Computed values

formula; space group; system; functional; remark; surface energy [J/m²]
TaRh2; Cmcm; (001) surface, 3.9 Å film; r2SCAN+SOC; doubtful: it includes the strain energy of another functional's geometry; 2.68